Simulation summary

| Formula | Case | Functional | Remark | Ga 2p3/2 XPS binding energy referred to the vacuum level of the surface before adsorption and calibrated to a single measured peak [eV] |
|---|---|---|---|---|
| bare, unpassivated amorphous InGaZnO4 | surface Ga atom (bonded to 3 O, and to F of the adsorbate; 1.2 Å below the adsorbate-free surface's top heavy atom) beside intact adsorbed WF6, coverage 0.86 per nm² | r2SCAN ΔSCF on r2SCAN+rVV10 geometries | its lab check passed, but had no case like this; one small patch, and a learned potential made the glass; partly dissociated, with a bond stretched by over 18%; its calibration, in a metal, may not carry over; a bond of the surface opens | 1124.12 |